Calculated properties

Formula  Symmetry  Functional  Debye temperature ΘD from the average sound velocity [K]
NiAuPb₂  P3̄m1  HSE06  169.2
AlTaW4  Cmmm  HSE06  346.3
NbWMo₂  P4/mmm  PBEsol  414.0
Zr3ScAu4  I4mm  MACE-MPA-0 (machine-learned potential)  228.4